Computed values

Crystal & Symmetry & Case & Theory & Remark & Result \\
\hline
GaInO4Zn & P2/m & Co substituting for Ga, Ga and Zn ordered in rows, charge -1, spin 3/2, about Cs symmetry, nucleus: O with 1 Ga at 1.85 Å, 2 Zn at 1.96 Å and 1 Co at 2.26 Å, 2.26 Å from the atom with the most spin & PBEsol on HSE06 geometries & - & isotropic ¹⁷O hyperfine coupling a -8.79 MHz; axial ¹⁷O hyperfine coupling b (A∥ = a + 2b) -3.28 MHz; quadrupole coupling eQVzz/h of ¹⁷O 3.15 MHz; net spin on the atom (in its Voronoi cell) 0.048 electrons \\
MgO & - & vacancy–Sc defect pair (Vac_{Mg}–Sc_{Mg}), charge +1, spin 1, about C2v symmetry, nucleus: O with 5 Mg at 2.04 to 2.08 Å, 3.04 Å from the atom with the most spin, mean of 2 alike & HSE06 & HSE06, which gave the structure, may spread the hole too far & isotropic ¹⁷O hyperfine coupling a -6.34 MHz; axial ¹⁷O hyperfine coupling b (A∥ = a + 2b) -8.44 MHz; quadrupole coupling eQVzz/h of ¹⁷O -1.32 MHz; field-gradient asymmetry η 0.51; net spin on the atom (in its Voronoi cell) 0.111 electrons; net s spin on the atom (in its PAW sphere) 0.003 electrons \\
monoclinic HfO2 & P21/c & Rh substituting for Hf, charge +2, spin 3/2, about C1 symmetry, nucleus: O with 1 Rh at 1.90 Å and 2 Hf at 2.13 Å, 1.9 Å from the atom with the most spin & DD-PBE0 on HSE06 geometries & a lower, rearranged state exists & isotropic ¹⁷O hyperfine coupling a -4.14 MHz; axial ¹⁷O hyperfine coupling b (A∥ = a + 2b) -7.83 MHz; quadrupole coupling eQVzz/h of ¹⁷O -6.31 MHz; net spin on the atom (in its Voronoi cell) 0.119 electrons \\
theta-Al2O3 & - & N–F defect pair (N_{O}–F_{O}), charge +1, spin 1/2, on the O site with 3 Al at a mean 1.83 Å and the O site with 3 Al at a mean 1.79 Å, about C1 symmetry, nucleus: O with 3 Al at 1.76 to 1.90 Å, 2.62 Å from the atom with the most spin & r2SCAN on HSE06 geometries & in a test radical the isotropic part was over 25% off the all-electron value & isotropic ¹⁷O hyperfine coupling a -25.0 MHz; axial ¹⁷O hyperfine coupling b (A∥ = a + 2b) -11.1 MHz \\
β-Ga2O3 & - & vacancy–Li defect pair (Vac_{O}–Li_{Ga}), charge +2, spin 1, on the Ga site with 4 O at a mean 1.84 Å and the O site with 3 Ga at a mean 1.91 Å, about Cs symmetry, nucleus: O with 1 Li at 1.84 Å and 2 Ga at 1.89 to 2.02 Å, with the most spin, mean of 2 alike & r2SCAN on HSE06 geometries & in a test radical the isotropic part was over 25% off the all-electron value & isotropic ¹⁷O hyperfine coupling a -48.8 MHz; axial ¹⁷O hyperfine coupling b (A∥ = a + 2b) -56.0 MHz \\
monoclinic O2Zr & P21/c & O–Cl defect pair (O_{i}–Cl_{O}), charge -2, spin 1/2, on the O site with 3 Zr at a mean 2.09 Å, about C1 symmetry, nucleus: O with 4 Zr at 2.12 to 2.28 Å, 2.12 Å from the atom with the most spin & HSE06 & - & isotropic ¹⁷O hyperfine coupling a 1.17 MHz; axial ¹⁷O hyperfine coupling b (A∥ = a + 2b) -6.26 MHz; quadrupole coupling eQVzz/h of ¹⁷O -0.42 MHz; field-gradient asymmetry η 0.58; net spin on the atom (in its Voronoi cell) 0.065 electrons; net p spin on the atom (in its PAW sphere) 0.015 electrons \\
cubic O3Y2 & - & Zr–Hf defect pair (Zr_{Y}–Hf_{Y}), charge +1, spin 1/2, on the Y site with 6 O at a mean 2.28 Å and the Y site with 6 O at a mean 2.28 Å, about C1 symmetry, nucleus: O with 1 Zr at 2.26 Å and 3 Y at 2.28 to 2.36 Å, 2.26 Å from the atom with the most spin & r2SCAN on HSE06 geometries & in a test radical the isotropic part was over 25% off the all-electron value & isotropic ¹⁷O hyperfine coupling a -14.3 MHz; axial ¹⁷O hyperfine coupling b (A∥ = a + 2b) -1.56 MHz \\
hafnon (HfO4Si) & - & vacancy–La defect pair (Vac_{O}–La_{Hf}), charge +2, spin 1/2, about C1 symmetry, nucleus: O with 1 Si at 1.64 Å and 2 Hf at 2.11 to 2.26 Å, 2.68 Å from the atom with the most spin & r2SCAN on HSE06 geometries & the defect's images may have set the spin's place; in a test radical the isotropic part was over 25% off the all-electron value & isotropic ¹⁷O hyperfine coupling a -5.84 MHz; axial ¹⁷O hyperfine coupling b (A∥ = a + 2b) -2.67 MHz \\
HfO4Zr & Pc & Co substituting for Hf, polar orthorhombic phase, Hf and Zr in alternate (001) planes, charge -1, spin 2, about C1 symmetry, nucleus: O with 1 Co at 2.01 Å, 1 Hf at 2.02 Å and 1 Zr at 2.13 Å, 2.01 Å from the atom with the most spin & r2SCAN on HSE06 geometries & in a test radical the isotropic part was over 25% off the all-electron value & isotropic ¹⁷O hyperfine coupling a -16.3 MHz; axial ¹⁷O hyperfine coupling b (A∥ = a + 2b) -3.96 MHz \\
alpha-quartz GeO2 & P3121 & vacancy of Ge next to a vacancy of O, charge +1, spin 1/2, about C1 symmetry, nucleus: O with 2 Ge at 1.74 to 1.75 Å, 2.87 Å from the atom with the most spin & PBEsol on HSE06 geometries & - & isotropic ¹⁷O hyperfine coupling a -10.7 MHz; axial ¹⁷O hyperfine coupling b (A∥ = a + 2b) -3.63 MHz; quadrupole coupling eQVzz/h of ¹⁷O -7.31 MHz; net spin on the atom (in its Voronoi cell) 0.022 electrons \\
OZn & - & S–Cu defect pair (S_{O}–Cu_{Zn}), charge +2, spin 1/2, about C1 symmetry, nucleus: O with 4 Zn at 1.97 to 2.00 Å, 2.87 Å from the atom with the most spin & DD-PBE0 on HSE06 geometries & - & isotropic ¹⁷O hyperfine coupling a -2.00 MHz; axial ¹⁷O hyperfine coupling b (A∥ = a + 2b) -1.58 MHz; quadrupole coupling eQVzz/h of ¹⁷O -0.65 MHz; net spin on the atom (in its Voronoi cell) 0.007 electrons \\
hexagonal La2O3 & - & Fe substituting for La, charge +1, spin 3, about Cs symmetry, nucleus: O with 1 Fe at 1.92 Å and 3 La at 2.37 Å, 1.92 Å from the atom with the most spin & r2SCAN on HSE06 geometries & in a test radical the isotropic part was over 25% off the all-electron value & isotropic ¹⁷O hyperfine coupling a -11.8 MHz; axial ¹⁷O hyperfine coupling b (A∥ = a + 2b) -2.43 MHz \\
α-quartz SiO2 & P3221 & Ge on Si's site next to Zr on Si's site, charge -1, spin 1/2, about C1 symmetry, nucleus: O with 1 Ge at 1.80 Å and 1 Zr at 1.92 Å, 1.8 Å from the atom with the most spin & DD-PBE0 on HSE06 geometries & a lower, rearranged state exists & isotropic ¹⁷O hyperfine coupling a -10.5 MHz; axial ¹⁷O hyperfine coupling b (A∥ = a + 2b) -4.11 MHz; quadrupole coupling eQVzz/h of ¹⁷O -3.70 MHz; net spin on the atom (in its Voronoi cell) 0.022 electrons \\
rutile TiO2 & P42/mnm & F on O's site next to Mg on Ti's site, charge 0, spin 1/2, about C1 symmetry, nucleus: O with 3 Ti at 1.92 to 2.05 Å, 2.77 Å from the atom with the most spin, mean of 2 alike & DD-PBE0 on HSE06 geometries & this charge is never the stable one & isotropic ¹⁷O hyperfine coupling a -2.88 MHz; axial ¹⁷O hyperfine coupling b (A∥ = a + 2b) -4.04 MHz; quadrupole coupling eQVzz/h of ¹⁷O 1.48 MHz; net spin on the atom (in its Voronoi cell) 0.022 electrons \\
tetragonal O3SrTi & - & Os substituting for Ti, charge 0, spin 1, about C1 symmetry, nucleus: O with 1 Ti at 1.89 Å, 1 Os at 2.00 Å and 2 Sr at 2.69 to 2.70 Å, 2.0 Å from the atom with the most spin & DD-PBE0 on HSE06 geometries & some of the distortion may be the host's own & isotropic ¹⁷O hyperfine coupling a 0.06 MHz; axial ¹⁷O hyperfine coupling b (A∥ = a + 2b) -2.73 MHz; quadrupole coupling eQVzz/h of ¹⁷O -3.53 MHz; net spin on the atom (in its Voronoi cell) 0.048 electrons \\
InP & - & O–O defect pair (O_{P}–O_{P}), charge +1, spin 1/2, about Cs symmetry, nucleus: O with 3 In at 2.21 Å, part of the defect, 3.05 Å from the atom with the most spin & HSE06 & this charge is never the stable one & isotropic ¹⁷O hyperfine coupling a -48.1 MHz; axial ¹⁷O hyperfine coupling b (A∥ = a + 2b) -5.41 MHz; quadrupole coupling eQVzz/h of ¹⁷O 5.17 MHz; field-gradient asymmetry η 0.00; net spin on the atom (in its Voronoi cell) 0.056 electrons; net s spin on the atom (in its PAW sphere) 0.006 electrons \\